r2SCAN meta-GGA run on Cs2O12RhU3 (R-3m, no. 166) finished: maximum spin moment within an atomic sphere = 0.50 μ_B
r2SCAN meta-GGA run on EuSn2Zn2 (P4/nmm, no. 129) finished: maximum spin moment within an atomic sphere = 6.92 μ_B
r²SCAN+U+rVV10 run on K3Cu2Br2Cl5 (I4/mmm) finished: maximum spin moment within an atomic sphere = 0.42 μ_B
r²SCAN+rVV10 run on Ag3BiCl7 (Cm) finished: maximum spin moment within an atomic sphere = 0.28 μ_B
r2SCAN meta-GGA run on TiFeAs (P4/nmm) finished: maximum spin moment within an atomic sphere = 2.63 μ_B
r2SCAN meta-GGA run on Nb2Co3Ir (P63/mmc) finished: maximum spin moment within an atomic sphere = 1.68 μ_B, relative energy of the lowest-lying non-altermagnetic spin structure (lowest altermagnet taken as zero) = -101 meV per magnetic atom
r2SCAN meta-GGA run on CoNiZn2 (P4/mmm, no. 123) finished: maximum spin moment within an atomic sphere = 1.38 μ_B
r²SCAN+U run on BaCrO7P2 (P-1, no. 2) finished: maximum spin moment within an atomic sphere = 3.13 μ_B
r2SCAN meta-GGA run on CrFeCo2 (Imm2) finished: maximum spin moment within an atomic sphere = 2.92 μ_B
r²SCAN+U run on CrSn2O5 (P-1) finished: maximum spin moment within an atomic sphere = 3.12 μ_B, relative energy of the lowest-lying non-altermagnetic spin structure (lowest altermagnet taken as zero) = -2.0 meV per magnetic atom
r²SCAN+rVV10 run on AgBr6TcTl (P312, no. 149) finished: maximum spin moment within an atomic sphere = 2.14 μ_B
r2SCAN meta-GGA run on PaSiO4 (I41/amd) finished: maximum spin moment within an atomic sphere = 0.82 μ_B
r2SCAN meta-GGA run on Li3PaS6V2 (C2/m, no. 12) finished: maximum spin moment within an atomic sphere = 2.22 μ_B
r²SCAN+U run on FeO6SbSr2 (Fm-3m, no. 225) finished: maximum spin moment within an atomic sphere = 4.00 μ_B
r2SCAN meta-GGA run on Ti2FeCoRh2Al2 (P-4m2) finished: maximum spin moment within an atomic sphere = 1.33 μ_B
r²SCAN+U run on MnO4SnZn (P4122, no. 91) finished: maximum spin moment within an atomic sphere = 4.08 μ_B, avg. spin splitting (VBM − 1 eV to VBM) = 0.022 eV, average spin splitting within 1 eV above the conduction band minimum = 0.002 eV, relative energy of the lowest-lying non-altermagnetic spin structure (lowest altermagnet taken as zero) = 2.4 meV per magnetic atom
r2SCAN meta-GGA run on CuInTi (P63/mmc, no. 194) finished: maximum spin moment within an atomic sphere = 0.73 μ_B, relative energy of the lowest-lying non-altermagnetic spin structure (lowest altermagnet taken as zero) = -29 meV per magnetic atom
r2SCAN meta-GGA run on Ba3O7RuZr (I4mm, no. 107) finished: maximum spin moment within an atomic sphere = 1.11 μ_B
r²SCAN+U+rVV10 run on As4CuH10O16 (P-1, no. 2) finished: maximum spin moment within an atomic sphere = 0.75 μ_B
r2SCAN meta-GGA run on silver(II) sulfate (Pnma, no. 62) finished: maximum spin moment within an atomic sphere = 0.40 μ_B, avg. spin splitting (VBM − 1 eV to VBM) = 0.018 eV, average spin splitting within 1 eV above the conduction band minimum = 0.014 eV, relative energy of the lowest-lying non-altermagnetic spin structure (lowest altermagnet taken as zero) = 4.8 meV per magnetic atom
r2SCAN meta-GGA run on Fe2PtRh6 (C2/m, no. 12) finished: maximum spin moment within an atomic sphere = 3.35 μ_B
r²SCAN+U run on F4FeRb2 (I4/mmm, no. 139) finished: maximum spin moment within an atomic sphere = 3.44 μ_B
r2SCAN meta-GGA run on CoIr8Ni2 (C2/m, no. 12) finished: maximum spin moment within an atomic sphere = 1.96 μ_B
r²SCAN+rVV10 run on FeNiTe2 (P-4m2, no. 115) finished: maximum spin moment within an atomic sphere = 3.03 μ_B